Computed values

## monoclinic Ba2Sr8Mg (space group C2/m)
PET-MAD-S 1.6 (machine-learned potential) results
incompressibility: 13 GPa

## Ba2Sr2O3 (space group Cmm2)
N12 results
incompressibility: 39 GPa

## trigonal Nb3VGa2C2 (space group P3m1)
MACE-MPA-0 (machine-learned potential) results
incompressibility: 167 GPa

## cubic MgZrRhIn (space group F-43m)
LDA+SOC results
incompressibility: 137 GPa